Simulation summary

compound	symmetry	system	theory	remark	result
BaRh6Ge4	P-6m2	neutral B interstitial, 33-atom cell	r2SCAN meta-GGA	-	density of states within about 0.4 eV of the Fermi level 0.363 states/eV per atom
ordered TaWS0.5Se3.5	Pm	-	rev-vdW-DF2	-	density of states within about 0.4 eV of the Fermi level 0.485 states/eV per atom
AgAl6NiRu2	C2	point defect Zn_{Al} (site 4 of 6), 1 in every 18 substituted	r2SCAN meta-GGA	-	substitution energy 0.81 eV
Al5CoNb	P4/mmm	point defect Fe_{Co}, 1 in every 4 substituted	DFT (PBEsol)	-	substitution energy 0.35 eV
GeNi2PdPtSi3	Pm	-	r2SCAN meta-GGA	-	formation energy -0.49 eV per atom
AlPd2Sc4	R-3m	point defect Al_{i}^×, supercell size: 28 atoms, reference: pure elements	WC	doubtful: it includes the strain energy of another functional's geometry	formation energy -1.39 eV
AlSI	Pmn21	-	BEEF-vdW	-	volume 32.7 Å³ per atom
CaGePt	P31m	point defect Ca_{Pt}^× (next to 6 Ca and 3 Ge), supercell size: 27 atoms, reference: pure elements	PET-OMat-S (machine-learned potential)	-	formation energy 2.95 eV